Calculated properties

When the (100) surface of monoclinic LaCuMnSe₃ (lanthanum copper manganese selenide) (No. 11) (outermost layer Se, subsurface Mn, Se and La, from the bulk band edges) is calculated with HSE06, the CBM depth below vacuum is 4.49 eV. We ran r²SCAN on a neutral vacancy on the Al sublattice (V_Al) in cubic Gd₃Al₅O₁₂ (gadolinium aluminum oxide) (No. 230) (under aluminum-rich conditions, 24d position at fractional coordinates 0.38, 0, 0.25) and found that its formation energy before geometry optimization is 13.17 eV and its change in total magnetic moment is 1 Bohr magnetons. We ran r2SCAN+rVV10 with HSE06 band edges on interstitial Sc in Sc2TeSe2 (Immm) (in the growth that favours it most) (remark: further charges may be stable) and found that its formation energy for E_F in the middle of the band gap is -0.25 eV. We ran HSE06 on interstitial Mg in Mg2GeO4 (Pnma) (remark: further charges may be stable) and found that its (+2/0) defect level above the top of the valence band is 4.52 eV and its (+2/0) defect level below the bottom of the conduction band is 0.95 eV.